Simulation summary

## interfacial B in the Rh(111)/Si$_{3}$N$_{4}$(0001) coincidence interface (beta polymorph of Si$_{3}$N$_{4}$), A = 1.56 nm² per solute, coincidence lattice of 25:3 surface meshes, azimuthal rotation 30°, Si$_{3}$N$_{4}$ strained by 2% and 2%
r2SCAN meta-GGA results
remark: not checked against measurements; an idealized interface, with no sites tried inside the Si3N4; the fracture surfaces are metastable; the host has moments that may be an artifact; includes a transfer of charge that parted faces wouldn't have
E$_{seg}$^FS, interstitial solute from bulk Rh to the Si$_{3}$N$_{4}$ fracture surface (negative = bound): -0.20 eV